* BiSbTe3, sheet: HSE06@PBE calculated direct gap E$_{g}$,dir 1.417 eV
* C2Cl6Br5SeTa [Cmc21]: HSE06+D3(BJ) calculated direct gap E$_{g}$,dir 2.849 eV